| Formula | Case | Method | Remark | Result |
|---|---|---|---|---|
| a-HfO2 (6.7 OH/nm²) | HfCl4 adsorbed on a full inhibitor layer of benzotriazole (bound by benzotriazole + OH* → C6H4N3* + H2O; 4.2 per nm²), less one molecule per cell,, in-plane cell area 1.19 nm² | r2SCAN+rVV10 | not checked against measurements; it binds more strongly between the inhibitors; one patch of a glass that a learned potential made | adsorption energy of the intact molecule, negative when bound -1.13 eV |
| bare W(110) | reaction Hf(NO3)4 → HfN4O12* (with its ring open) at a full inhibitor layer of aniline (bound by aniline → C6H6N* + ½ H2; 2.7 per nm²), 1.48 nm² cell, gas at 10 Pa | transition-state theory on rev-vdW-DF2//r2SCAN+rVV10 | not checked against measurements; from a constrained structure, not a true saddle; the inhibitors move aside, over an unknown barrier; with estimated vibrations | lg(k_rev/s⁻¹), T = 250 °C -8.2; log10 of the reaction probability per impingement at T = 250 °C 0.0 |
| clean copper (111) surface | reaction HfCl4 → HfCl3* + Cl* at a full inhibitor layer of benzoic acid (bound by PhCOOH → C7H5O2* + ½ H2; 5.4 per nm²), in-plane cell area 1.48 nm² | r2SCAN+rVV10 | not checked against measurements; an inhibitor lifts off the surface, over an unknown barrier; includes a rearrangement of the surface; the inhibitors move aside, over an unknown barrier; the top may be a constrained point on the way into the layer | transition-state energy referenced to the reactants at infinite separation 2.08 eV; shift of the transition-state energy by the inhibitor, inhibited less uninhibited surface, each at its best site 3.19 eV |
| clean ruthenium (0001) surface | reaction HfCp2Me2 → C12H15Hf* + H* (by C-H scission; HfCp2Me2 = bis(cyclopentadienyl)dimethylhafnium) at a full inhibitor layer of (dimethylamino)trimethylsilane (bound by SiMe3(NMe2) → SiC5H14N* + ½ H2; 1.9 per nm²), less one molecule per cell,, 1.57 nm² supercell, gas pressure 10 Pa | transition-state theory on r2SCAN+rVV10 | not checked against measurements; an unconfirmed saddle; no path to this product was searched; the inhibitors move aside, over an unknown barrier; with estimated vibrations | log10 of the net rate per site in s⁻¹ at 150 °C, for this reaction in the absence of competing ones 4.1; log10 of the net rate per site in s⁻¹ at 250 °C, for this reaction in the absence of competing ones 4.1; log10 of the net rate per site in s⁻¹ at 350 °C, for this reaction in the absence of competing ones 4.1 |
| amorphous SiO2 with 4.1 F per nm² | MoOCl4 adsorbed, 1.45 nm² cell | transition-state theory on rev-vdW-DF2//r2SCAN+rVV10 | not checked against measurements; one patch of a glass that a learned potential made; the slab has a lower form | activation energy of non-dissociative desorption at 250 °C (Arrhenius) 0.44 eV; log10(k_des/s⁻¹) for molecular desorption at 150 °C 11.7; log10(k_des/s⁻¹) for molecular desorption at 250 °C 12.7 |
| clean (100)-oriented TiN surface | reaction CCTBA → Co2(CO)6* + C6H10* (CCTBA = dicobalt hexacarbonyl tert-butylacetylene) at a full inhibitor layer of aniline (bound by aniline → C6H6N* + ½ H2; 4.5 per nm²), in-plane cell area 1.78 nm² | r2SCAN+rVV10 | not checked against measurements; a surface atom is drawn up, over an unknown barrier; from a constrained structure, not a true saddle; its electronic state is in doubt; the inhibitors move aside, over an unknown barrier | transition-state energy referenced to the reactants at infinite separation 4.98 eV; activation barrier relative to the adsorbed state 5.60 eV |
| a-Al2O3 (7.2 OH/nm²) | reaction GeCl4 → GeCl3* + Cl* (with one of the surface's OH pulled off it and onto the Ge, so that the unit has no bond to the surface), 1.11 nm² supercell, gas pressure 10 Pa | transition-state theory on optB88-vdW//r2SCAN+rVV10 | r2SCAN+rVV10 missed its lab check on sticking probabilities; a lower path may exist; includes a surface proton's move; one patch of a glass that a learned potential made; the saddle may be that of another motion; the slab has a lower form; with estimated vibrations | log10(k/s⁻¹) from the adsorbed state at 250 °C 4.4 |
| native oxide of Co metal (wurtzite CoO(0001) model, 5.7 bridging OH groups per nm²) | reaction O-[C6H11]* + HfCl4 → O-HfCl3* + [C6H11]Cl at a full inhibitor layer of 3-hexyne (bound by hexyne + H* → C6H11*; 2.8 per nm²), 1.40 nm² supercell, gas pressure 10 Pa | transition-state theory on rev-vdW-DF2//r2SCAN+rVV10 | not checked against measurements; from a constrained structure, not a true saddle; this method nearly closes the oxide's gap; with estimated vibrations | log10(k/s⁻¹) from the adsorbed state at 250 °C -16.2 |